First-principles data

We ran r2SCAN+rVV10 on triclinic Hf2SnO5 (P-1, No. 2) and found that its atomic volume is 14.4 Å3/atom.

When tetragonal Ti3WN6 (P4/nmm, No. 129) is calculated with r²SCAN, the net magnetization is 0.00 μB per atom.